Calculated properties

crystal  space group  case  theory  remark  result
3C-SiC  -  carbon–oxygen complex (C_Si–O_C)  hybrid DFT (HSE06)  -  (+/2+) thermodynamic transition level above the valence band edge 1.31 eV; (+/2+) thermodynamic transition level below the conduction band edge 0.91 eV
HfTiO4  P2/c  interstitial Hf  r2SCAN with HSE06 band edges  -  (3+/4+) thermodynamic transition level above the valence band edge 3.57 eV; (3+/4+) thermodynamic transition level below the conduction band edge 1.26 eV; (0/+) thermodynamic transition level above the valence band edge 4.06 eV; (0/+) thermodynamic transition level below the conduction band edge 0.77 eV
CuMg2AlSe4  I-42m  Mg on Cu's site  hybrid DFT (HSE06)  -  (0/+) thermodynamic transition level above the valence band edge 2.67 eV; (0/+) thermodynamic transition level below the conduction band edge 0.04 eV
β-Ga2O3  C2/m  Li on Ga's site next to Zn on Ga's site  hybrid DFT (HSE06)  the host may rearrange around Li_Ga–Zn_Ga(+1)  (0/+) thermodynamic transition level above the valence band edge 1.11 eV; (0/+) thermodynamic transition level below the conduction band edge 3.08 eV
wurtzite ZnO  P63mc  Mg on Zn's site next to a vacancy of Zn  hybrid DFT (HSE06)  -  (0/+) thermodynamic transition level above the valence band edge 0.34 eV; (0/+) thermodynamic transition level below the conduction band edge 2.19 eV; (-/0) thermodynamic transition level above the valence band edge 0.73 eV; (-/0) thermodynamic transition level below the conduction band edge 1.80 eV; (2-/-) thermodynamic transition level above the valence band edge 1.09 eV; (2-/-) thermodynamic transition level below the conduction band edge 1.44 eV
orthorhombic ordered Ba₀.₂₅Sr₀.₇₅O  Cmmm  terbium atom occupying a strontium lattice site (Tb_Sr), site 2b at 0.5 0 0  r2SCAN with HSE06 band edges  4f levels left out  (0/+) thermodynamic transition level above the valence band edge 4.16 eV; (0/+) thermodynamic transition level below the conduction band edge 0.01 eV
monoclinic InTa(PO₄)₂(SO₄)  Cc  oxygen-site vacancy (V_O), site 4a at 0.44 0.45 0.36  r2SCAN with HSE06 band edges  further charges may be stable  (0/2+) thermodynamic transition level above the valence band edge 3.01 eV; (0/2+) thermodynamic transition level below the conduction band edge 2.03 eV
triclinic K₂ZnSb(SH)S₃  P-1  bromine atom occupying a sulfur lattice site (Br_S), site 2i at 0.01 0.8 0.29  hybrid DFT (HSE06)  -  (0/+) thermodynamic transition level above the valence band edge 2.09 eV; (0/+) thermodynamic transition level below the conduction band edge 1.60 eV; (-/0) thermodynamic transition level above the valence band edge 2.33 eV; (-/0) thermodynamic transition level below the conduction band edge 1.36 eV
orthorhombic Ca₄(CN₂)N₂  Pnma  lithium atom occupying a calcium lattice site (Li_Ca), site 4c at 0.11 0.25 0.17  DD-RSH-CAM  -  (2+/3+) thermodynamic transition level above the valence band edge 1.20 eV; (2+/3+) thermodynamic transition level below the conduction band edge 2.22 eV; (-/0) thermodynamic transition level above the valence band edge 1.27 eV; (-/0) thermodynamic transition level below the conduction band edge 2.15 eV
orthorhombic NH₄CsF₂  Pnma  sulfur atom occupying a fluorine lattice site (S_F), site 4c at 0.26 0.25 0.5  hybrid DFT (HSE06)  further charges may be stable  (+/3+) thermodynamic transition level above the valence band edge 2.36 eV; (+/3+) thermodynamic transition level below the conduction band edge 5.35 eV; (0/+) thermodynamic transition level above the valence band edge 3.36 eV; (0/+) thermodynamic transition level below the conduction band edge 4.36 eV; (-/0) thermodynamic transition level above the valence band edge 4.35 eV; (-/0) thermodynamic transition level below the conduction band edge 3.37 eV
tetragonal ordered Ge₀.₅Si₀.₅S₂  I-4  sulfur-site vacancy (V_S)  r2SCAN with HSE06 band edges  -  (0/2+) thermodynamic transition level above the valence band edge 1.03 eV; (0/2+) thermodynamic transition level below the conduction band edge 2.55 eV; (-/0) thermodynamic transition level above the valence band edge 2.77 eV; (-/0) thermodynamic transition level below the conduction band edge 0.81 eV; (2-/-) thermodynamic transition level above the valence band edge 3.16 eV; (2-/-) thermodynamic transition level below the conduction band edge 0.42 eV
β-GeSe₂  -  selenium-site vacancy (V_Se), site 4e at 0.17 0.02 0.19  DD-RSH-CAM  further charges may be stable  (0/2+) thermodynamic transition level above the valence band edge 0.69 eV; (0/2+) thermodynamic transition level below the conduction band edge 2.56 eV; (-/0) thermodynamic transition level above the valence band edge 2.60 eV; (-/0) thermodynamic transition level below the conduction band edge 0.65 eV; (2-/-) thermodynamic transition level above the valence band edge 2.61 eV; (2-/-) thermodynamic transition level below the conduction band edge 0.63 eV